r2SCAN+rVV10 run on amorphous SiO2 with 4.1 OH per nm², H2O adsorbed on a full inhibitor layer of ethanol (bound by EtOH + OH* → C2H5O* + H2O; 3.4 per nm²), 1.45 nm² cell (remark: this method missed its lab check on layers' densities and losses; one patch of a glass that a learned potential made; the slab has a lower form) finished: molecular E_ads, negative for exothermic adsorption = -0.62 eV
ωB97M-V//r2SCAN+rVV10 run on a-Si₃N₄ with an areal density of 4.3 per nm² for NH₂ and 4.3 per nm² for NH, (3-aminopropyl)triethoxysilane adsorbed, 1.16 nm² cell (remark: not checked against measurements; crowded by its periodic images; one patch of a glass that a learned potential made; the slab has a lower form) finished: molecular E_ads, negative for exothermic adsorption = -1.42 eV
rev-vdW-DF2//r2SCAN+rVV10 run on clean Ru(0001) surface, bis(ethylcyclopentadienyl)ruthenium adsorbed on a full inhibitor layer of iodoethane (bound by EtI → C2H4* + I* + ½ H2; 2.5 per nm²), less one molecule per cell,, 1.57 nm² cell (remark: not checked against measurements) finished: molecular E_ads, negative for exothermic adsorption = -0.99 eV
optB88-vdW//r2SCAN+rVV10 run on clean W(110) surface, bis(tert-butylimido)bis(dimethylamido)molybdenum adsorbed on a full inhibitor layer of butanethiol (bound by BuSH → C4H9* + S* + ½ H2; 2.7 per nm²), less one molecule per cell,, 1.48 nm² cell (remark: not checked against measurements) finished: molecular E_ads, negative for exothermic adsorption = -1.29 eV